Simulation summary

* beta-Si3N4, complex formed by silicon on the nitrogen site and silicon on the nitrogen site, charge q = 0, host site N (CN 3, d(N–Si) = 1.73 Å): DFT (r2SCAN) (remark: such values missed their lab check; the frozen core may make Si's shifts 10 to 20% too large) Si 2p binding-energy shift from the defect-free crystal in the initial-state approximation (average of 2 atoms 1.1 Å from the defect center) -3.54 eV, Si 2p binding-energy shift from the defect-free crystal in the initial-state approximation (average of 6 atoms 2.6 Å from the defect center) -0.70 eV, initial-state ΔBE(Si 2p) vs. defect-free crystal (single atom at r = 4.7 Å from defect center) 0.25 eV
* diamond cubic Si (space group Fd-3m), Al on Si's site next to Se on Si's site, charge +1: DFT (r2SCAN) (remark: such values missed their lab check; one k-point can split like atoms by about 0.3 eV; the frozen core may make Si's shifts 10 to 20% too large) Si 2p binding-energy shift from the defect-free crystal in the initial-state approximation (average of 3 atoms 3.0 Å from the defect center) -0.25 eV, Si 2p binding-energy shift from the defect-free crystal in the initial-state approximation (average of 3 atoms 3.1 Å from the defect center) 1.22 eV, Si 2p binding-energy shift from the defect-free crystal in the initial-state approximation (average of 3 atoms 4.0 Å from the defect center) 0.40 eV, Si 2p binding-energy shift from the defect-free crystal in the initial-state approximation (average of 3 atoms 4.8 Å from the defect center) 0.13 eV, Si 2p binding-energy shift from the defect-free crystal in the initial-state approximation (average of 3 atoms 4.9 Å from the defect center) 0.40 eV
* α-quartz SiO2 (space group P3221), P on Si's site next to a vacancy of O, charge -1: DFT (r2SCAN) (remark: such values missed their lab check; the frozen core may make Si's shifts 10 to 20% too large) initial-state ΔBE(Si 2p) vs. defect-free crystal (single atom at r = 1.8 Å from defect center) -1.06 eV, initial-state ΔBE(Si 2p) vs. defect-free crystal (single atom at r = 3.1 Å from defect center) -0.63 eV, initial-state ΔBE(Si 2p) vs. defect-free crystal (single atom at r = 3.2 Å from defect center) -0.51 eV, initial-state ΔBE(Si 2p) vs. defect-free crystal (single atom at r = 3.5 Å from defect center) -1.18 eV, initial-state ΔBE(Si 2p) vs. defect-free crystal (single atom at r = 4.4 Å from defect center) -1.01 eV
* 4H-SiC, complex formed by a chlorine-for-carbon substitution and an interstitial oxygen atom, 4H phase, q = +1, C lattice site with 4 C–Si distances of 1.89 Å: DFT (r2SCAN) (remark: such values missed their lab check; the frozen core may make Si's shifts 10 to 20% too large) Si 2p binding-energy shift from the defect-free crystal in the initial-state approximation (average of 2 atoms 1.9 Å from the defect center) 0.74 eV, initial-state ΔBE(Si 2p) vs. defect-free crystal (single atom at r = 2.6 Å from defect center) 1.17 eV, initial-state ΔBE(Si 2p) vs. defect-free crystal (single atom at r = 2.7 Å from defect center) 1.32 eV, initial-state ΔBE(Si 2p) vs. defect-free crystal (single atom at r = 2.9 Å from defect center) 0.66 eV, initial-state ΔBE(Si 2p) vs. defect-free crystal (single atom at r = 3.3 Å from defect center) 0.33 eV
* Si2N2O (space group Cmc21), O on N's site next to a vacancy of Si, charge -3: DFT (r2SCAN) (remark: such values missed their lab check; the frozen core may make Si's shifts 10 to 20% too large) initial-state ΔBE(Si 2p) vs. defect-free crystal (single atom at r = 3.8 Å from defect center) -2.50 eV, initial-state ΔBE(Si 2p) vs. defect-free crystal (single atom at r = 4.2 Å from defect center) -2.62 eV, initial-state ΔBE(Si 2p) vs. defect-free crystal (single atom at r = 4.3 Å from defect center) -2.68 eV
* zincblende SiGe (space group No. 216), complex formed by a boron-for-germanium substitution and a phosphorus-for-germanium substitution, 0 charge state in the ordered alloy: DFT (r2SCAN) (remark: such values missed their lab check; one k-point can split like atoms by about 0.3 eV; the frozen core may make Si's shifts 10 to 20% too large) initial-state ΔBE(Si 2p) vs. defect-free crystal (single atom at r = 1.2 Å from defect center) 0.47 eV, Si 2p binding-energy shift from the defect-free crystal in the initial-state approximation (average of 2 atoms 2.8 Å from the defect center) -0.07 eV, Si 2p binding-energy shift from the defect-free crystal in the initial-state approximation (average of 2 atoms 3.1 Å from the defect center) 0.49 eV, initial-state ΔBE(Si 2p) vs. defect-free crystal (single atom at r = 3.8 Å from defect center) -0.03 eV, initial-state ΔBE(Si 2p) vs. defect-free crystal (single atom at r = 4.1 Å from defect center) 0.58 eV